Calculated properties

reaction MoO(NH3)* → MoO(NH2)* + H* on β-Mo2N(001) by non-spin-polarized r²SCAN+rVV10//rev-vdW-DF2 (remark: the same calculation in rev-vdW-DF2 missed its lab check; these minima needn't be the lowest) => ΔE‡_fwd relative to the local minimum adjoining the TS on the reactant side 0.312 eV, transition-state energy relative to the local minimum just after it on the reaction path 1.709 eV
reaction CO* → C* + O* on TiN(100) by non-spin-polarized r²SCAN+rVV10//rev-vdW-DF2 in VASP (remark: the same calculation in rev-vdW-DF2 missed its lab check; these minima needn't be the lowest) => ΔE‡_fwd relative to the local minimum adjoining the TS on the reactant side 0.884 eV, transition-state energy relative to the local minimum just after it on the reaction path 0.615 eV